Computed values

ωB97M-V/SMD//B3LYP-D4 run on the aqueous cleavage of the Si-N bond of Si(OSi(OH)3)(OH)2-NHSiH3 (a cluster model of nitride with silica on it) by HF, 3 further explicit waters, etchant at 1 mol/L, associative path (remark: this method missed its lab check; the change with temperature is unreliable; ωB97M-V's Si-N barriers are far below those from measured etch rates) finished: ΔG‡(80 °C, largest rise from reactants or any earlier minimum) = 47.7 kJ/mol, log10 of the reaction rate per bond in 1/s from the Eyring equation at 80 °C with 1 M etchant = 5.8